Calculated properties

With HSE06-D3(BJ)//r2SCAN+rVV10 with a CCSD(T) cluster correction, we obtain for the etch step (*O)3SiCl + HF(g) + HF(g) → (*O)2SiClF + *OH + HF(g) (HF breaking the Si-O back bond, with a second HF as the proton's relay) on α-cristobalite SiO2(101) with 4.9 Cl per nm² (1.63 nm² cell) (remark: r2SCAN+rVV10 missed its lab check on barriers) an activation barrier (from the adsorbed state) of 1.19 eV, a transition-state energy (relative to the separated reactants) of 0.71 eV and a reverse barrier (from an intermediate) of 0.24 eV. With r2SCAN+rVV10, we obtain for the etch step (*N)SiF3 + CHF3(g) → *N(CHF2) + SiF4(g) (CHF3 breaking the last Si-N back bond; once the site has reacted with 2 HF) on (0001) surface of β-Si3N4 terminated by NH2 (6.0 nm⁻²) and NH (6.0 nm⁻²) (1.50 nm² supercell) (remark: this method missed its lab check on barriers) an activation barrier (from the adsorbed state) of 3.24 eV, a transition-state energy (relative to the separated reactants) of 2.79 eV, a reverse barrier (from the adsorbed products) of 3.63 eV and an overall barrier (largest rise from any state to a later one, desorption included) of 3.24 eV. Calculations on the reaction Al(CH3)3(g) → Al(CH3)2* + CH3* (dissociative adsorption; the two halves go to the two atoms of one dimer) at whichever two nearby dimer atoms give the lowest path (bare Ge and bare Ge) on unpassivated, adsorbate-free Ge(001) surface, 2×1 (surface cell area 2.56 nm²) with r2SCAN+rVV10 (remark: this method missed its lab check on barriers; no saddle was found) yield an activation barrier (from the start of the path) of 0.00 eV.